DFT results

When the 2nd TS of Si-N scission in SiCN wet etching (etchant H3PO4, water solvent, cluster model Si(NH2)3-N(CH3)2) (3 further explicit waters, etchant at 1 mol/L, associative path; at this point: Si-N breaks) is calculated with B3LYP-D4/C-PCM, the Si-N distance (bond to the leaving group) is 2.955 Å and the magnitude of the imaginary frequency is 54 cm-1.
When the fourth intermediate in the aqueous cleavage of the Si-N bond of Si(NH2)3-NH2 (a cluster model of silicon nitride) by HF with acetic acid (3 further explicit waters, etchant at 1 mol/L, its parts already together, associative path; at this point: adduct) is calculated with B3LYP-D4/C-PCM, the Si-N distance (bond to the leaving group) is 1.978 Å.